Calculated properties

VTaNb2Ge2 (Immm) by HSE06 -> density of states within about 0.2 eV of the Fermi energy 0.446 states/eV per atom, Voigt–Reuss–Hill shear modulus 80.98 GPa, VRH Young's modulus 213.6 GPa, Poisson's ratio (Voigt–Reuss–Hill average) 0.319, longitudinal acoustic velocity (polycrystalline average) 5.607 km s⁻¹, transverse sound velocity v_t of the polycrystalline aggregate 2.892 km s⁻¹